Simulation summary

Q: What does rVV10 give for Ga2SeS (C2/m)?
A: The mean atomic volume is 24 Å^3/atom.

Task: estimate the DFT-PBEsol result for ordered In0.2Ga0.6Al0.2N (R3m).
Answer: lowest ω_opt(Γ) (< 0 if imaginary) 66.96 1/cm

Task: estimate the DFT (LDA) result for CdIn2PbCl6 (R3).
Answer: directional harmonic mean hole mass ⟨1/mh*⟩⁻¹ 4.852 m₀

Q: What does optB88-vdW give for In4Se5S (Cm) (+2.4% uniaxial strain along [010])?
A: The calculated band gap is 0.4 eV.

Task: estimate the DFT-PBEsol result for CoFe2Cu2 (P2/m).
Answer: mean density of states in a window of roughly ±0.4 eV centred on EF 0.881 states/eV per atom, spin polarization ratio near the Fermi energy -50.69 %, maximum zone-centre phonon frequency ω_max of the modelled cell 294.0 1/cm and maximum spin magnetic moment on a single atom 2.554 μ_B

Q: What does DFT-PBEsol give for MgZn2S2Se (P3m1) (-1% equibiaxial strain in (0001)) (remark: without LO-TO splitting)?
A: The maximum zone-center phonon frequency (no LO-TO splitting) is 361 1/cm.

Q: What does DFT-PBEsol give for Hf2ZrRh (P4/mmm) (+1.6% [110] uniaxial strain, lateral dimensions fixed)?
A: The lowest ω_opt(Γ) (< 0 if imaginary) is 78.01 1/cm.

Task: estimate the BLYP result for Sc2HfPt2 (P-3m1).
Answer: mean density of states in a window of roughly ±0.2 eV centred on EF 0.632 states/eV per atom

Task: estimate the DFT-PBEsol result for RbY2InS4 (P-6m2).
Answer: Debye temperature derived from elastic moduli 287.9 K

Q: What does PET-OMat-S (machine-learned potential) give for MoP2 (C2/m) (+1.5% equibiaxial strain in (001))?
A: The mean atomic volume is 15 Å^3/atom.

Task: estimate the DFT-PBEsol result for MgTaIr2 (P4/mmm).
Answer: elastic stiffness coefficient c13 136.4 GPa, elastic stiffness coefficient c33 216.8 GPa, elastic stiffness coefficient c44 112.7 GPa, νH 0.286, isotropic aggregate VP 4.310 km s⁻¹ and polycrystalline shear wave velocity 2.360 km s⁻¹

Task: estimate the DFT-PBEsol result for Na4SeS (P4/mmm).
Answer: maximum zone-centre phonon frequency ω_max of the modelled cell 241.5 1/cm and enthalpy of mixing ΔH_mix from the Fm-3m end members Na2S and Na2Se 4.130 meV per atom